Within hybrid DFT (HSE06), a neutral O vacancy (VO) (next to 2 Bi and 2 Sc) in Bi1 La1 O6 Sc2 (Pmm2) (30-atom cell, from the pure elements) is found to have a defect formation energy of 4.0 eV.
Within SevenNet-l3i5 (machine-learned potential), Ca1 O6 Pb2 Ru1 (P2₁/c) is found to have a shear modulus (Hill average) of 34.15 GPa, a Young's modulus (Hill average) of 92.26 GPa, a highest zone-centre vibration of the computed cell of 606.5 cm⁻¹, a Poisson's ratio (Hill average) of 0.351, a longitudinal speed of sound in a polycrystal of 4.432 km/s and a transverse speed of sound in a polycrystal of 2.125 km/s.
Within PET-OMat-S (machine-learned potential), Co1 Cu6 (R3̄m) is found to have an elastic constant C44 of 45.39 GPa, a Poisson's ratio (Hill average) of 0.338, a longitudinal speed of sound in a polycrystal of 4.979 km/s, a transverse speed of sound in a polycrystal of 2.461 km/s and an elastic Debye temperature of 362.9 K.
A neutral Mg vacancy (VMg) in Mg1 Pd5 Zn2 (I4/mmm) (32-atom cell) was studied in hybrid DFT (HSE06), where its density of states within about 0.4 eV of the Fermi level equals 0.197 states/eV per atom.
Within HSE03, Sr2SnPbH12 (R-3) is found to have a computed band gap of 0.8 eV.
the Pd1 Ta1(110) surface (P4/mmm) (11.8 Å film) was studied in hybrid DFT (HSE06), where its density of states within about 0.2 eV of the Fermi level equals 0.682 states/eV per atom.
Within DFT-PBEsol, the Mn1 Ni2 Zn1(110) surface (Fm3̄m) (4.0 Å film) is found to have a net moment of 1.1 μB per atom.
A neutral Ar interstitial in SrCa8Sb6 (R-3) (30-atom cell, from the pure elements) was studied in DFT (r2SCAN), where its defect formation energy equals 1.2 eV.
A neutral Sc vacancy (VSc) (11-fold site) in Ir2 Pt1 Sc4 (R3̄m) (28-atom cell) was studied in hybrid DFT (HSE06), where its density of states within about 0.4 eV of the Fermi level equals 0.465 states/eV per atom.
the Ge1 O4 Ra2(100) surface (I4/mmm) (10.1 Å film) was studied in HISS, where its electron affinity equals 1.7 eV.
Within rev-vdW-DF2, Hf2ZrS3Se3 (P31m) is found to have a hole mass (harmonic mean over directions) of 0.298 m_e.
Within SevenNet-0 (machine-learned potential), the neutral O interstitial (Oᵢ) in ordered Zr₁.₅Ti₀.₅NbN₃ (P1) (24-atom cell, from the pure elements) is found to have a defect formation energy of -0.5 eV.